Calculated properties

compound, symmetry, case, theory, remark, result
Ni/Si-terminated NiSi(111) with adsorbed NiF2, -, -, rev-vdW-DF2, "this method missed its lab check on binding energies; some starts fell apart, so it may be short-lived", harmonic free energy of adsorption at 10 Pa (200 °C) -3.11 eV; harmonic free energy of adsorption at 10 Pa (300 °C) -2.84 eV; harmonic free energy of adsorption at 10 Pa (400 °C) -2.58 eV
the gas-phase reaction Ge(SiH3)Cl3 → GeCl3 + SiH3, -, -, a collision-limit estimate on CCSD(T)//PBE0-D3(BJ), not checked against measurements, log10 of an upper bound on the high-pressure rate constant in s⁻¹ (200 °C) -14.6; log10 of an upper bound on the high-pressure rate constant in s⁻¹ (300 °C) -8.9; log10 of an upper bound on the high-pressure rate constant in s⁻¹ (400 °C) -4.8
the reaction Co(CH2CHCH2)* → Co* + CH2CHCH2* on Al/Co-terminated CoAl(110), -, -, harmonic transition-state theory on RPBE//rev-vdW-DF2, may include the slab's own magnetism; the program warned about an electronic state; the saddle has no imaginary mode on a rigid slab, "log10 of the backward rate constant in s⁻¹ (300 °C, per site at unit coverages) 5.9"
glassy Al2O3, -, "reaction Al-O + H2 → Al-H + H-O of one molecule with one Al-O bond, one representative bond, d(Al–O) = 1.83 Å, forming ∠Al–O–Al = 98° and 107°, attacked Al bound to 5 O, leaving O to 3 Al", r2SCAN on r2SCAN+rVV10 geometries, the same calculation in r2SCAN+rVV10 missed its lab check on reaction energies; a learned potential made the glass; other bonds change too; the search is unsure in glasses with a metal, "reaction energy (from the free gas and the empty glass, negative if favourable) 1.72 eV"
near-interface N vacancy with incorporated S in the Si3N4/Si(001) stack, -, 0.1 angstroms inside the silicon from interface 1, HISS, one site in one model; shallow levels aren't counted, stable charge across the gap of Si 1 e
"Si(100)-(2×1), with one H on each dimer atom", -, "reaction RuCpEt(CO)2 → Ru(C5H5)(CO)2* + Et* (opening one of the surface's Si-Si bonds; RuCpEt(CO)2 = dicarbonyl(cyclopentadienyl)(ethyl)ruthenium), 1.18 nm² cell, gas at 10 Pa", transition-state theory on r2SCAN+rVV10, this method missed its lab check on sticking probabilities; with estimated vibrations, log10 of the prefactor of the reaction from the adsorbed state in s⁻¹ (250 °C) 13.3; log10 of the rate constant of the reaction from the adsorbed state in s⁻¹ (250 °C) -7.5
clean Mo(110) surface, -, "reaction Mo(NtBu)2(NMe2)2 → Mo(NtBu)(NMe2)2* + NtBu* (Mo(NtBu)2(NMe2)2 = bis(tert-butylimido)bis(dimethylamido)molybdenum) at a full inhibitor layer of ethanol (bound by EtOH → C2H5O* + ½ H2; 5.9 per nm²), 10 Pa gas pressure, 1.54 nm² cell", transition-state theory on optB88-vdW//r2SCAN+rVV10, "not checked against measurements; a structure isn't fully relaxed; from a constrained structure, not a true saddle; the final products' energy is unknown; the inhibitors move aside, over an unknown barrier; with estimated vibrations", "log10 of the net rate per site in s⁻¹, ignoring competing reactions (150 °C) -52.8; log10 of the net rate per site in s⁻¹, ignoring competing reactions (250 °C) -43.9; log10 of the net rate per site in s⁻¹, ignoring competing reactions (350 °C) -37.8"
ordered Hf0.5Zr0.5O2, Pc, "zirconium vacancy, spin magnetic moments of 1 and 0 μB in charge states -3 and -4, respectively, metastable in charge state -4", HSE06, one charge is never the lowest (negative U), mass-weighted displacement ΔQ between the charge states (-3/-4) 3.35 amu^½ Å; largest displacement of an atom between the charge states (-3/-4) 0.27 Å
Nb3Al (triniobium aluminide), Pm-3n, interstitial chlorine, LAK + defect scattering theory, not checked against measurements; the lattice has imaginary phonons in one or more functionals; may not be converged with the cell's size; a host atom left its site as it relaxed; may depend on the cell's size; another form has nearly the same energy, residual resistivity in the dilute limit 62.4 μΩ cm per at.%
pristine TiO2-terminated (001) facet of SrTiO3 in its tetragonal phase, -, "etch step Cl2(g) → Cl (on 1 O and 1 Ti) + Cl (on 1 Ti) (Cl2 breaking its Cl-Cl bond), A = 1.21 nm² per surface cell", r2SCAN+rVV10, -, Cl-Cl distance at the transition state (a bond that the reaction breaks) 2.20 Å; lower bound on the transition state's imaginary frequency 68 cm-1
"one ruthenium atom on an unsupported, defect-free monolayer of 1H-MoTe2", -, -, r2SCAN+rVV10, this method missed its lab check, "binding energy (at its deepest site, against the free atom, positive if bound) 4.38 eV; energy relative to the free atom (at the transition state for passing through) -2.05 eV; energy relative to bulk Ru (at its deepest site) 2.29 eV; energy relative to bulk Ru (at the transition state for passing through) 4.63 eV"
Rh(cyclo[C(CHCH3)CHCHCHCH]) adsorbed on Rh(111), -, -, rev-vdW-DF2, -, net Bader charge on the adsorbate -0.10 e; work function change on adsorption (one adsorbate per 1.01 nm²) -1.45 eV; highest harmonic wavenumber of the adsorbate 3084 cm-1